monoclinic ordered PtSe1.75Te0.25 [Cm] by PBE+D3(BJ) -> average interlayer distance d 9.710 Å
rhombohedral Cd2AsI [R3m] by PET-OMat-S (machine-learned potential) -> cell volume per atom 35.8 Å³/atom
ZrPtSi2 [Pmma] by MACE-MPA-0 (machine-learned potential) -> E_form -0.69 eV per atom
(10-10) hexagonal MgS surface [P6_3mc], 7.0 Å thick layer by DFT-PBEsol -> computed VBM–CBM gap 2.73 eV